DFT results

cesium sulfide Cs$_2$S (P6$_3$/mmc, hexagonal) by r2SCAN+rVV10 → E$_{form}$ -1.2 eV/atom [measured: Cs2S (Pnma): formation enthalpy = -360 kJ/mol (298 K)]
calcium oxide CaO$_2$ (Pnma, orthorhombic) by r²SCAN → E$_{form}$ -2.1 eV/atom [measured: CaO2 (I4/mmm): formation enthalpy = -157.5 kcal/mol]
potassium ruthenium fluoride KRuF$_4$ (Cmcm, orthorhombic) by r²SCAN → E$_{form}$ -2.3 eV/atom
gadolinium molybdenum oxide GdMoO$_4$ (P2/c, monoclinic) by PBE → E$_{form}$ -2.6 eV/atom